Simulation summary

DFT-PBEsol predicts that RbNbS₂ (space group P6̄m2) has a hole effective mass m_h* harmonically averaged over directions of 0.408 mₑ, a modulus of rigidity (Hill average) of 47.88 GPa, a Hill Young's modulus E_H of 118.7 GPa, an elastic stiffness constant C11 of 140.2 GPa and an elastic stiffness constant C12 of 50.20 GPa.
rSCAN gives ScGa₂AlN₄ (space group P4̄m2) an average electron effective mass of 0.30 mₑ.
DFT-PBEsol gives NiAs-type scandium monotelluride (space group P6₃/mmc) ((112̄0) plane strained biaxially by +2%) (remark: without LO-TO splitting) a highest Γ-point phonon frequency of 221 cm^-1.
DFT-r2SCAN gives AgCu₂InSe₄ (space group I4̄2m) (lattice fixed to that of AgCd₂InSe₄) a mean nearest-neighbor separation of 2.599 angstrom and an average distance from the Cu site to its 4 nearest neighbors of 2.549 angstrom.
evGW0@r²SCAN gives Ga₂AlInAs₃Sb (space group Cm) ((100) plane strained biaxially by +1%) a calculated bandgap of 0.92 eV.
DFT-PBEsol gives TlSnGaF₆ (space group P3) a static dielectric constant of 20.9.
DFT-HSE06 predicts that LaFe₂SiP (space group I4mm) (remark: without LO-TO splitting) has a highest Γ-point phonon frequency of 431 cm^-1.
PET-OMAD-S (machine-learned potential) gives copper(I) tetrathiophosphate (space group I4̄2m) an elastic stiffness constant C44 of 49.24 GPa, a Poisson's ratio (Voigt–Reuss–Hill average) of 0.336, an aggregate compressional wave velocity V_P of 5.656 km s⁻¹, a transverse wave speed c_T in a polycrystalline solid of 2.809 km s⁻¹ and a Debye temperature from elastic constants of 366.9 K.